With DFT-PBEsol, we obtain for the (110) surface of Fe5Co4 (space group I4/mmm) (11.9 Å film) a surface energy σ of 2.72 J/m².
Calculations on a (100)-oriented Pt5Cu2Ga surface (space group Pbam, orthorhombic) (10.7 Å film) with DFT-PBEsol yield a surface energy σ of 2.12 J/m².
Calculations on a (010)-oriented W2NiB2 surface (space group Immm, orthorhombic) (6.8 Å film) with HSE12s (remark: doubtful: it includes the strain energy of another functional's geometry) yield a surface energy σ of 3.53 J/m².
Calculations on the (001) surface of Sr5Sn2 (space group C2/c) (8.4 Å film) with PET-OMat-S (machine-learned potential) yield a surface energy σ of 0.48 J/m².
With PET-OMat-S (machine-learned potential), we obtain for the (110) surface of GaAlBi2 (space group I-42d) (6.7 Å film) a surface energy σ of 0.34 J/m².
With DFT (LDA), we obtain for a (110)-oriented TaCoNiAl surface (space group F-43m, cubic) (4.2 Å film) (remark: doubtful: it includes the strain energy of another functional's geometry) a surface energy σ of 2.34 J/m².
With r2SCAN+SOC, we obtain for a (110)-oriented half-Heusler HfRhAs surface (6.4 Å film) a surface energy σ of 1.86 J/m².
With SevenNet-l3i5 (machine-learned potential), we obtain for a (100)-oriented Zn5Se2Te3 surface (space group Imm2, orthorhombic) (8.3 Å film) a surface energy σ of 0.24 J/m².
With PET-MAD-S 1.6 (machine-learned potential), we obtain for the (001) surface of PtPS (space group P213) (8.7 Å film) a surface energy σ of 0.47 J/m².
Calculations on a (010)-oriented In3GaN2As2 surface (space group Cm, monoclinic) (3.8 Å film) with HISS (remark: doubtful: it includes the strain energy of another functional's geometry) yield a surface energy σ of 0.45 J/m².
Calculations on a (10-10)-oriented YPd2Si surface (space group P6_3/mmc, hexagonal) (11.0 Å film) with DFT-PBEsol yield a surface energy σ of 1.84 J/m².
With DFT (LDA), we obtain for the (001) surface of ZrTaO4 (space group P21/c) (10.5 Å film) (remark: doubtful: it includes the strain energy of another functional's geometry) a surface energy σ of 1.51 J/m².